Simulation summary

At the DFT-PBEsol level, the Sc-Zr-Nb-Co compound ScZr2NbCo2 in Fmm2 shows a volume of 16.9 Å³/atom.